- HoVO4 in I41/amd, (100) surface: HSE06, as a correction to r2SCAN+rVV10 (remark: 4f levels left out) IP (HSE06) 8.75 eV, HSE06 electron affinity 4.27 eV